Simulation summary

crystal  case  method  remark  quadrupole coupling C_Q of ¹⁷O [MHz]
InGaZnO4 in the amorphous phase  O atom (bonded to 1 In and 3 Zn; 3.52 Å from the defect) at an O vacancy with one H 2.2 Å away (charge -1; as H on metal; the missing O was bonded to 1 In, 1 Ga and 1 Zn; the metals nearest to the vacant site are In at 1.6 Å, Ga at 1.7 Å, Zn at 2.5 Å, Zn at 2.7 Å and Ga at 3.7 Å)  HSE06 on r2SCAN geometries  such values missed their lab check; a learned potential made the glass; metals trap two of the electrons, and in HSE06 such forms are almost never as stable as charge +1  1.54
amorphous In-Ga mixed oxide with a molar In-to-Ga ratio of 1:5  O atom (bonded to 1 In and 2 Ga; 2.76 Å from the defect) at an O vacancy (charge 0; the missing O was bonded to 3 Ga; nearest metals Ga at 1.4 Å, Ga at 1.7 Å, Ga at 2.8 Å, Ga at 3.1 Å and Ga at 3.3 Å)  LAK on r2SCAN geometries  such values missed their lab check; a learned potential made the glass; includes a lasting rearrangement of the glass  5.79